Compound; System; Theory; Remark; Result
amorphous oxide of Ga and Zn in the atomic ratio 1:5; "Zn atom (bonded to 5 O; 3.25 Å from the defect) at an O vacancy with one H 2.3 Å away (charge -1; as H on metal; the missing O was bonded to 1 Ga and 3 Zn; the metals nearest to the vacant site are Zn at 1.3 Å, Ga at 1.5 Å, Zn at 2.0 Å, Zn at 2.4 Å and Zn at 3.5 Å)"; HSE06 on r2SCAN geometries; "such values missed their lab check; a learned potential made the glass; metals trap two of the electrons, and in HSE06 such forms are almost never as stable as charge +1"; ⁶⁷Zn C_Q -13.6 MHz
amorphous oxide of In and Zn in the atomic ratio 5:1; "O atom (of a hydroxyl; neighbours In at 2.22 Å (which has 5 O), In at 2.26 Å (5 O), In at 2.27 Å (6 O); H at 1.002 Å; 1.0 Å from the defect) at interstitial H (charge +1; as a hydroxyl; nearest metals In at 2.5 Å, In at 2.6 Å, In at 2.7 Å, In at 2.8 Å and Zn at 2.9 Å)"; LAK ΔSCF on r2SCAN geometries; "a learned potential made the glass; without the cell's charged background, about 0.2 eV higher per unit of positive charge"; O 1s core-level shift (CLS) from the mean O binding energy in the pristine film 1.47 eV
reaction Al(dmap)Cl2* → Al(dmap)Cl* + Cl* on Al/Cu-terminated η2-CuAl(001) (axes b < c < a); dmap: 1-dimethylamino-2-propoxide; rev-vdW-DF2; this method missed its lab check; "activation energy from the adsorbed reactant 0.16 eV; transition-state energy relative to the gas-phase reactant -1.84 eV"
a-InGaZnO (In:Ga:Zn = 1:1:4); O atom (bonded to 1 In, 1 Ga and 2 Zn at 1.84 to 2.19 Å), quenched structure 5, no defects; HSE06 on r2SCAN geometries; "such values missed their lab check; a learned potential made the glass"; ¹⁷O quadrupole coupling constant (C_Q) 1.62 MHz